Formula; Space group; Case; Functional; Remark; γ_surf [J/m^2]
trigonal intermetallic CoPd2Be15; P3m1; (0001) slab, spin-restricted; DFT-r2SCAN; -; 2.28
tetragonal Be2SnSiP4; I-4; (101) slab; DFT-r2SCAN; may be polar; 1.22